With r2SCAN, we obtain for Pt7PdW2Mo2 (Pmm2, orthorhombic) (-0.75% isotropic strain within the (001) plane) a longest distance from Pt to its first shell of neighbours of 2.832 Å and a strain normal to the (001) plane of 0.542 %.
Calculations on MoBa3O6 (C2/m, monoclinic) with PBEsol yield a median energy of the optical transitions of 6.824 eV.
Calculations on Sn5AuNi4 (P4/mmm, tetragonal) with BEEF-vdW (remark: doubtful: it includes the strain energy of another functional's geometry) yield a formation energy of 0.04 eV per atom.
Calculations on AlCoMn2 (F-43m, cubic) (+0.75% isotropic strain within the (110) plane) with N12 (remark: doubtful) yield a largest spin moment on one atom of 2.158 μB, an energy relative to the unstrained cell of 1.538 meV/atom and a mean in-plane stress, positive in tension of 3.130 GPa.